DFT results

optB88-vdW//rev-vdW-DF2 run on the reaction iPr-amd* → CH3CH(CH3)NC(CH3)NC(CH3)CH3* + H* on Ni-terminated δ-Ni2Si(100) (axes b < a < c), iPr-amd: N,N'-diisopropylacetamidinate (remark: not checked against measurements) finished: reaction energy (each species adsorbed separately) = 0.34 eV
r²SCAN+rVV10 run on bare rutile TiO2(110), etch step *OH + *OH → *O + H2O(g) (H2O forming from OH and a neighbouring OH; once the site has reacted with 2 HF), 1.15 nm² cell (remark: not checked against measurements; a better way to the gas may need less; sensitive to the slab's thickness; the initial surface may have a lower form) finished: overall barrier (largest rise from any state to a later one, desorption included) = 2.21 eV
harmonic transition-state theory on RPBE//rev-vdW-DF2 run on elementary step CCCC* → CCC* + C* on RuAl(100) with Al termination finished: log10 of the forward rate constant in s⁻¹ (200 °C) = -8.1, log10 of the forward rate constant in s⁻¹ (300 °C) = -4.4, log10 of the forward rate constant in s⁻¹ (400 °C) = -1.8, log10 of the backward rate constant in s⁻¹ (300 °C, per site at unit coverages) = 3.8
r²SCAN+rVV10//rev-vdW-DF2 run on C6H6-precovered Mo(110) (1.7 C6H6 per nm²) with adsorbed NH2, 1.75 nm² cell (remark: the same calculation in rev-vdW-DF2 missed its lab check on clean surfaces) finished: formation energy (against NH3(g) and H2(g)) = -1.22 eV